Hf<sub>0.5</sub>Zr<sub>0.5</sub>O<sub>2</sub>:Gd (6.25 cat%) in the monoclinic P21/c phase with compensating V_O on 1.56% of sites, 0 GPa, Hf<sub>15</sub>Zr<sub>15</sub>Gd<sub>2</sub>O<sub>63</sub> quasirandom supercell, single configuration / hybrid DFT (HSE06) (remark: not checked against measurements) / mean optical permittivity: 4.32
the reaction IrF* → Ir* + F* on Ir(211) precovered with 11.0 O per nm², 1.09 nm² cell / harmonic transition-state theory on RPBE//rev-vdW-DF2 (remark: the layer rearranges into a higher form than its reference, and a lower one may exist; an adsorbed state may be short-lived; the barrier may be too high, as the path starts above the reactants' lowest state; the search may have missed a lower arrangement of the layer) / log10 of the backward rate constant in s⁻¹ (300 °C, per site at unit coverages): 6.4
dissociative ionization of gaseous BCl<sub>2</sub>(OH<sub>2</sub>) to BCl<sub>2</sub>⁺ + H<sub>2</sub>O + 2e⁻ by electron impact / CCSD(T)//ωB97X-D3(BJ) (remark: not checked against measurements) / thermochemical threshold energy at 0 K: 7.64 eV
Cl at the coincidence interface of Rh(111) with two sheets of graphene, one solute atom per 0.81 nm², matched at 13:16 surface cells, rotated by 13.9°, graphene strained by -1.6% and -1.6% / rev-vdW-DF2 (remark: the same calculation in r2SCAN missed its lab check; an idealized interface, with no sites tried inside the graphene) / Rice-Wang change in the work of separation per solute atom (negative if embrittling) (solute on the Rh fracture surface): -1.95 eV
D0a TaNi<sub>3</sub>, structure optimized with r2SCAN, axes chosen so that b > c > a / hybrid DFT (HSE06) / product ρλ of resistivity and mean free path (constant mean free path, along a): 12.2 ×10⁻¹⁶ Ω m² / product ρλ of resistivity and mean free path (constant mean free path, along b): 9.98 ×10⁻¹⁶ Ω m² / product ρλ of resistivity and mean free path (constant mean free path, along c): 26.8 ×10⁻¹⁶ Ω m² / product ρλ of resistivity and mean free path (constant mean free path, from the conductivity's mean over directions): 13.7 ×10⁻¹⁶ Ω m²
monoclinic (P21/c) ZrO<sub>2</sub> where Gd and Si occupy 12.5% and 6.25% of the cation sites and compensating vacancies occupy 3.12% of the O sites, 0 GPa, Zr<sub>26</sub>Gd<sub>4</sub>Si<sub>2</sub>O<sub>62</sub> quasirandom supercell, single configuration / r2SCAN+rVV10 / mean Bader charge of Gd: 2.21 e / mean Bader charge of Zr: 2.68 e / mean Bader charge of Si: 3.30 e / mean Bader charge of O: -1.37 e
HfO2 (Pca21), vacancy of Hf, charge -1, spin 1/2, about C1 symmetry, nucleus: O with 1 O at 1.32 Å and 2 Hf at 2.26 to 2.39 Å, 1.32 Å from the atom with the most spin / hybrid DFT (HSE06) (remark: the state is in doubt; the electron may be partly the host's own) / isotropic ¹⁷O hyperfine coupling a: -38.3 MHz / axial ¹⁷O hyperfine coupling b (A∥ = a + 2b): -58.7 MHz / quadrupole coupling eQVzz/h of ¹⁷O: -14.4 MHz / field-gradient asymmetry η: 0.70 / net spin on the atom (in its Voronoi cell): 0.325 electrons / net s spin on the atom (in its PAW sphere): 0.006 electrons
an intermediate of the gas-phase reaction Hf(CH3O)3Cp + cyclo[OSiH2OSiH2] → Hf(OSiH2OSiH2OCH3)(CH3O)2Cp, singlet, with both the old and the new bonds; second reactant: a molecular model of a siloxane ring of two Si; surface modeled: silica / ωB97X-D3(BJ) / entropy at 298 K and 1 bar relative to the separated reactants: -194.3 J/(mol K) / total Hirshfeld charge on the first reactant's atoms: 0.16 e
amorphous ternary oxide containing indium and zinc in a mole ratio of 1 to 1, Zn atom (neighbours O at 1.98, 2.00, 2.01, 2.08 and 2.47 Å; H at 1.70 Å; nearest metal Zn at 2.89 Å; 1.7 Å from the defect) at interstitial H (charge 0; as H on metal; nearest metals Zn at 1.7 Å, In at 2.1 Å, In at 2.4 Å, In at 3.0 Å and In at 3.3 Å) / LAK on r2SCAN geometries (remark: a learned potential made the glass; the structure isn't a minimum in HSE06; this form is never the stable one in HSE06) / net s spin on the atom (in its PAW sphere): -0.015 electrons / net p spin on the atom (in its PAW sphere): -0.011 electrons / net d spin on the atom (in its PAW sphere): 0.111 electrons
tetragonal ZrO<sub>2</sub> (P42/nmc), under no external stress / r2SCAN+rVV10 / effective coordination number of Zr: 6.7 / mean bond length of Zr: 2.156 Å / effective coordination number of O: 3.3 / mean bond length of O: 2.156 Å
CCC(C)O adsorbed on Mo(321) / RPBE//rev-vdW-DF2 (remark: the same calculation in rev-vdW-DF2 missed its lab check) / formation energy (against CH4(g), H2O(g) and H2(g)): 5.34 eV
SiH3OC(CH3)(CHC(CH3)(O)) adsorbed on Ni/Si-terminated NiSi(111) / rev-vdW-DF2 (remark: this method missed its lab check on binding energies; a lower, chelated state may have been missed) / harmonic free energy of adsorption at 10 Pa (200 °C): -0.65 eV / harmonic free energy of adsorption at 10 Pa (300 °C): -0.34 eV / harmonic free energy of adsorption at 10 Pa (400 °C): -0.04 eV